First-principles data

| crystal | symmetry | theory | a-axis lattice constant [Å] | lattice parameter b [Å] | lattice parameter c [Å] | crystallographic density Dx [g/cm3] | ⟨dNN⟩ [Å] |
|---|---|---|---|---|---|---|---|
| ordered Hf₀.₇₅Zr₀.₂₅O₂ | Immm, no. 71 | DFT (PBE) | 6.470 | 6.883 | 6.891 | 8.167 | 2.096 |